Q: What does DFT (PBEsol) give for ScCuAg4 (R3m) (remark: doubtful: the cell and its end members may not have kept one structure)?
A: The ScCu5–ScAg5 mixing energy (F-43m endmembers as reference) is 1.298 meV per atom.